DFT results

Formula; Symmetry; System; Theory; Remark; Result
rutile SnO2; P42/mnm; W on Sn's site, net spin 0 μB at charge +2 and 1 μB at charge +1; DFT-r2SCAN; -; "mass-weighted structural difference ΔQ = (Σ m_i ΔR_i²)^½ between charge states +2 and +1 1.82 amu^½ Å; peak atomic displacement for the +2/+1 charge-state pair 0.09 Å"
wurtzite GaN; P63mc; interstitial N, net spin 2 μB at charge +1 and 1 μB at charge 0; DFT-r2SCAN; -; "mass-weighted structural difference ΔQ = (Σ m_i ΔR_i²)^½ between charge states +1 and 0 2.57 amu^½ Å; peak atomic displacement for the +1/0 charge-state pair 0.34 Å"
α-Al2O3; R-3c; Pd on Al's site, net spin 1 μB at charge 0 and 2 μB at charge -1; DD-r2SCAN; -; "mass-weighted structural difference ΔQ = (Σ m_i ΔR_i²)^½ between charge states 0 and -1 1.69 amu^½ Å; peak atomic displacement for the 0/-1 charge-state pair 0.14 Å"
interstitial H near the interface of nitrided SiO2 on 4H-SiC(11-20); -; 3.8 Å into the amorphous SiO2 from interface 2, bonded to 1 N at charge +1, bonded to 1 Si at charge -1; DFT-HSE06; "one site in one model; its depth differs with its charge; this method missed its lab check; includes rebonding"; mass-weighted atomic displacement on charge capture or emission, ΔQ (+1/-1) 6.5 amu^½ Å
beta-gallium oxide; C2/m; arsenic atom occupying an oxygen lattice site, on the O site with 3 Ga neighbours at a mean 1.91 Å, net spin 1 μB at charge 0 and 0 μB at charge -1; DFT-r2SCAN; one charge is never the lowest (negative U); "mass-weighted structural difference ΔQ = (Σ m_i ΔR_i²)^½ between charge states 0 and -1 3.34 amu^½ Å; peak atomic displacement for the 0/-1 charge-state pair 0.22 Å"
m-hafnium oxide; -; calcium atom occupying a hafnium lattice site, net spin 1 μB at charge -1 and 0 μB at charge -2; DD-r2SCAN; one charge is never the lowest (negative U); "mass-weighted structural difference ΔQ = (Σ m_i ΔR_i²)^½ between charge states -1 and -2 3.17 amu^½ Å; peak atomic displacement for the -1/-2 charge-state pair 0.17 Å"
an O vacancy near the interface of amorphous Al2O3 on amorphous InGa3Zn2O8; -; 2.6 Å into the amorphous InGa3Zn2O8 from interface 1, at a site bonded to 1 Ga + 2 Zn; DFT-HSE06; "one site in one model; the glass itself may hold the carrier; includes a wider rearrangement of the stack; not converged with the cell's size; a lower structure may be missing; this method missed its lab check; includes rebonding"; mass-weighted atomic displacement on charge capture or emission, ΔQ (+2/0) 23.7 amu^½ Å
zinc-blende Si0.5Ge0.5; -; cadmium atom occupying a silicon lattice site, an ordered alloy, net spin 1 μB at charge -1 and 0 μB at charge -2; DFT-HSE06; -; "mass-weighted structural difference ΔQ = (Σ m_i ΔR_i²)^½ between charge states -1 and -2 1.76 amu^½ Å; peak atomic displacement for the -1/-2 charge-state pair 0.09 Å"
InGaZnO4; P2/m; S on O's site, with its cations ordered, on the O site with 2 Ga + 2 Zn neighbours at a mean 1.99 Å, net spin 1 μB at charge +3 and 0 μB at charge +2, in a metastable form at charge +3; DD-r2SCAN; "one charge is never the lowest (negative U); an unsure charge correction"; "mass-weighted structural difference ΔQ = (Σ m_i ΔR_i²)^½ between charge states +3 and +2 4.92 amu^½ Å; peak atomic displacement for the +3/+2 charge-state pair 0.38 Å"
β-silicon nitride; P6_3/m; silver atom occupying a silicon lattice site, net spin 2 μB at charge -1 and 1 μB at charge -2; DFT-HSE06; -; "mass-weighted structural difference ΔQ = (Σ m_i ΔR_i²)^½ between charge states -1 and -2 1.45 amu^½ Å; peak atomic displacement for the -1/-2 charge-state pair 0.12 Å"
α-quartz SiO2; P3221; Mg on Si's site next to interstitial H, net spin 1 μB at charge -2 and 0 μB at charge -3; DFT-r2SCAN; "one charge is never the lowest (negative U); the pair isn't bound at some charges; an unsure charge correction"; "mass-weighted structural difference ΔQ = (Σ m_i ΔR_i²)^½ between charge states -2 and -3 7.29 amu^½ Å; peak atomic displacement for the -2/-3 charge-state pair 1.45 Å"
interstitial-type O defect near the boundary of non-crystalline HfO2 on non-crystalline InGaZn4O7; -; 4.3 Å into the amorphous HfO2 from interface 1, bonded to 2 Hf + 1 O at charge +2, bonded to 3 Hf at charge -2; DFT-HSE06; "one site in one model; one charge is only metastable; the glass itself may hold the carrier; not converged with the cell's size; this method missed its lab check; includes rebonding"; mass-weighted atomic displacement on charge capture or emission, ΔQ (0/-1) 20.6 amu^½ Å